Computed values

At the r²SCAN level, Ba2BeO3 (P-1) shows a net magnetic moment μ of 0.00 μB per atom.

According to G₀W₀@HSE06 with spin-orbit coupling, Po2Sb2Se (R-3m) (start: HSE06) has a class margin from G₀W₀ quasiparticle energies of 0.62 eV, a signed inversion gap at the G0W0 level (negative when bands are inverted) of -0.90 eV and a lasting inversion energy E_inv at the G_0W_0 level of -0.62 eV.

According to HSE06, Ac5Ge8 (C2/c) has a crystallographic density D_x of 7.83 g/cm3 and a ΔE vs. competing phases of 7 meV/atom.

At the r2SCAN+rVV10 level, marcasite-type ruthenium diphosphide (Pnnm) shows a net magnetic moment μ of 0.00 μB per atom.

According to HSEsol, Cs3Au3Bi2 (R-3m) has a calculated direct band gap of 1.69 eV, a calculated band gap with SOC of 1.29 eV, a crystallographic density D_x of 7.91 g/cm3 and a ΔE vs. competing phases of -19 meV/atom.

At the r²SCAN level, ScZr4Ti3Fe16 (R3m) shows a K_0 of 138 GPa.

At the r2SCAN+rVV10 level, MgNa2Sc2Te5 (P3m1) shows a formation energy of -1.32 eV atom⁻¹.

According to r²SCAN, the (112) surface of ZrIr4Zn (P4/mmm) has a surface energy γ of 2.48 J m⁻².